Relaxed structures from a DFT study of the gas-phase ligand exchange Sc(N(CH3)2)3 + Si2H6 → ScH(N(CH3)2)2 + CH3N(CH3)SiH2SiH3

They can include metastable forms and fragments. Learned potentials proposed many of the starting structures.

The products' complex (6 C, 24 H, 3 N, 1 Sc and 2 Si atoms, singlet), relaxed in ωB97X-D3(BJ):
36
pbc="F F F"
Sc 0.006 0.857 0.165
C 3.097 1.093 0.863
H 3.206 1.318 -0.211
H 3.735 0.211 1.085
H 3.528 1.948 1.424
N 1.712 0.864 1.195
C 1.512 0.583 2.601
H 0.434 0.449 2.823
H 2.03 -0.343 2.931
H 1.866 1.406 3.254
C -1.22 2.14 -2.209
H -1.601 1.565 -3.079
H -1.111 3.194 -2.537
H -2.011 2.121 -1.436
N 0.015 1.597 -1.684
C 1.086 1.603 -2.649
H 1.338 2.625 -2.999
H 0.841 1.005 -3.554
H 2.005 1.174 -2.213
C 0.079 -1.734 -1.48
H 1.159 -1.523 -1.543
H -0.429 -1.147 -2.257
H -0.08 -2.811 -1.674
N -0.431 -1.351 -0.15
C 0.199 -2.169 0.901
H 1.292 -2.057 0.855
H -0.136 -1.833 1.891
H -0.058 -3.239 0.785
Si -2.223 -1.391 -0.085
H -1.645 0.907 1.104
H -2.683 -0.404 -1.092
H -2.577 -2.751 -0.606
Si -3.075 -1.011 2.042
H -3.897 -2.194 2.455
H -3.967 0.171 2.032
H -1.998 -0.873 3.053
